Co15Ge4Si26 (space group C2/m, no. 12) by r2SCAN meta-GGA → density 5.51 g/cm³, energy above competing phases 43 meV/atom, cohesive energy 4.95 eV/atom, states at Fermi level 0.33 per eV per atom
MgBeAl2Si2N6 (space group P2_1, no. 4) by r2SCAN meta-GGA → shear modulus 112 GPa, Young's modulus 266 GPa